Within r²SCAN, an O atom (bonded to 1 Ga and 3 Zn; 3.28 Å from the defect) at an O vacancy (charge 0; the missing O was bonded to 4 Zn; nearest metals Zn at 1.4 Å, Zn at 1.9 Å, Zn at 1.9 Å, Ga at 3.3 Å and Zn at 3.5 Å) in amorphous gallium-zinc oxide (1:5 Ga:Zn) (remark: not checked against measurements; a learned potential made the glass; with the core hole its sign may differ) is found to have an O 1s binding energy shift without final-state effects, relative to the O average in the defect-free film of -0.24 eV and an O 1s binding energy shift without final-state effects, relative to the same atom in the absence of the defect of 0.00 eV. An O atom (bonded to 2 In and 1 Ga; to 3 In and 1 Ga without the defect; 2.87 Å from the defect) at an O vacancy holding one H (charge -1; as H on metal; the missing O was bonded to 1 In and 2 Ga; nearest metals In at 1.5 Å, Ga at 1.7 Å, Ga at 2.7 Å, Ga at 3.5 Å and In at 3.7 Å) in amorphous In-Ga oxide (In:Ga = 1:1) was studied in r²SCAN (remark: not checked against measurements; a learned potential made the glass; metals trap two of the electrons, and in HSE06 such forms are almost never as stable as charge +1; without the cell's charged background, about 0.2 eV higher per unit of positive charge; with the core hole its sign may differ), where its O 1s binding energy shift without final-state effects, relative to the O average in the defect-free film equals -0.55 eV and its O 1s binding energy shift without final-state effects, relative to the same atom in the absence of the defect equals -0.21 eV. An O atom (bonded to 1 Ga and 2 Zn; 2.15 Å from the defect) at an O vacancy holding two H (charge +2; as one H on metal and a hydroxyl; the missing O was bonded to 2 In, 1 Ga and 1 Zn; nearest metals Ga at 1.9 Å, Zn at 2.1 Å, In at 2.3 Å, In at 2.5 Å and Zn at 3.3 Å) in amorphous InGaZnO₄ cooled from the melt at 3 K/ps was studied in r²SCAN (remark: not checked against measurements; a learned potential made the glass; without the cell's charged background, about 0.2 eV higher per unit of positive charge; with the core hole its sign may differ), where its O 1s binding energy shift without final-state effects, relative to the O average in the defect-free film equals 0.40 eV and its O 1s binding energy shift without final-state effects, relative to the same atom in the absence of the defect equals 0.26 eV. Within r²SCAN, an O atom (bonded to 3 In and 1 Zn; to 3 In without the defect; 3.37 Å from the defect) at interstitial H (charge -1; as a hydroxyl; nearest metals In at 2.5 Å, In at 2.7 Å, Zn at 2.7 Å, In at 2.8 Å and Ga at 3.0 Å) in amorphous InGaZnO_x (In/Ga/Zn molar ratio 2/1/1) (remark: not checked against measurements; a learned potential made the glass; metals trap two of the electrons, and in HSE06 such forms are almost never as stable as charge +1; includes a lasting rearrangement of the glass; without the cell's charged background, about 0.2 eV higher per unit of positive charge; with the core hole its sign may differ) is found to have an O 1s binding energy shift without final-state effects, relative to the O average in the defect-free film of -0.13 eV and an O 1s binding energy shift without final-state effects, relative to the same atom in the absence of the defect of 0.20 eV.